K2PbO3 (Cmc21, #36) / DFT (r2SCAN) / elastic stiffness constant C44: 22.0 GPa / elastic stiffness constant C55: 10.4 GPa / elastic stiffness constant C66: 15.0 GPa
BiSc3S6 (P21/m, #11), 300 K / DFT (r2SCAN) / a-axis lattice thermal conductivity: 0.98 W m⁻¹ K⁻¹ / b-axis lattice thermal conductivity: 2.5 W m⁻¹ K⁻¹ / phonon thermal conductivity parallel to c: 1.4 W m⁻¹ K⁻¹